First-principles data

SnV₃O₉ in Cc, temperature: 50
functional: DFT-HSE06
four-phonon scattering fraction for heat-carrying phonons at 50 K (BTE, HSE06): 18.8 %
κ-weighted median phonon MFP (HSE06, BTE, 50 K): 246.8 nm